Calculations on an Al atom (bonded to 3 O and Al of the surface) of the adsorbed product of the step O-H* + (O)2AlCl* → (O)3Al* + HCl (earlier: AlCl3 monomer binds at O-H and loses Cl as HCl, then the grafted group loses Cl as HCl to another O-H) on hydroxylated α-Al$_{2}$O$_{3}$(0001) surface with 15.3 bridging OH groups per nm² (coverage 0.73 per nm²) with r²SCAN on r²SCAN+rVV10 geometries (remark: the product may have lower forms) yield a ground-state q$_{Bader}$(Al) of 2.47 e, a final-state Bader charge of Al, including the core-hole charge of 2.88 e and a Bader electrons gained by the adsorbate upon core-hole creation (overestimates the charge transfer) of 0.59.
Calculations on a surface Al atom (bonded to 3 N and F; 1.8 Å below the adsorbate-free surface's top heavy atom) beside reacted AlCl3 (split into AlCl2 (on Al and F) and Cl (on Al)) on F-covered AlN(0001) (3 F per 4 topmost Al) (coverage 1.00 per nm²) with r²SCAN on r²SCAN+rVV10 geometries (remark: the slab has an unscreened polarization field; other products may be lower) yield a ground-state q$_{Bader}$(Al) of 2.42 e and a final-state Bader charge of Al, including the core-hole charge of 2.68 e.
With r²SCAN on r²SCAN+rVV10 geometries, we obtain for a surface Al atom (bonded to 6 Ni and 3 Al, and to Cl of the adsorbate; 0.2 Å above the adsorbate-free surface's top heavy atom; one of 4 alike) beside reacted SnCl4 (split into Cl3Sn (on Al and Ni) and Cl (on Al and Ni)) on bare NiAl(110) (coverage 1.08 per nm²) (remark: other products may be lower) a ground-state q$_{Bader}$(Al) of 1.81 e, a final-state Bader charge of Al, including the core-hole charge of 0.42 e and an initial-state ΔBE(Al 2p3/2) range across like atoms (max − min) of 0.17 eV.